Calculated properties

InSnBr$_2$Cl [No. 44] was studied in HSE06, where its computed band gap including spin-orbit coupling equals 1.01 eV and its computed lowest direct energy gap with spin–orbit effects equals 1.04 eV.
Within HSE06, PbHo2S4 [Pnma] (remark: 4f levels left out) is found to have a computed band gap including spin-orbit coupling of 2.71 eV and a computed lowest direct energy gap with spin–orbit effects of 2.94 eV.
Y$_6$Pt$_2$AsSe$_3$ [No. 12] was studied in r²SCAN, where its computed band gap including spin-orbit coupling equals 0.00 eV.
Within r²SCAN, Cl4F2IrK2 [I4/mmm, no. 139] is found to have a computed band gap including spin-orbit coupling of 0.49 eV.
Within r²SCAN, CsRbIrF$_6$ [No. 149] is found to have a computed band gap including spin-orbit coupling of 0.82 eV.
Na$_2$BiSbO$_4$ [No. 5] was studied in HSE06, where its computed band gap including spin-orbit coupling equals 1.92 eV and its computed lowest direct energy gap with spin–orbit effects equals 1.97 eV.
Na$_3$TmBi$_2$Se$_6$ [No. 12] was studied in HSE06 (remark: 4f levels left out), where its computed band gap including spin-orbit coupling equals 1.73 eV and its computed lowest direct energy gap with spin–orbit effects equals 2.01 eV.
Within HSE06, Tl$_3$La$_2$NdTe$_6$ [No. 12] (remark: 4f levels left out) is found to have a computed band gap including spin-orbit coupling of 1.11 eV and a computed lowest direct energy gap with spin–orbit effects of 1.88 eV.
Within GW (G0W0 from r2SCAN), PtGeS [Pca21] is found to have a computed band gap including spin-orbit coupling of 1.29 eV.
ordered Mg$_{0.125}$Zn$_{0.875}$O [No. 156] was studied in GW (G0W0 from r2SCAN), where its computed band gap including spin-orbit coupling equals 3.49 eV.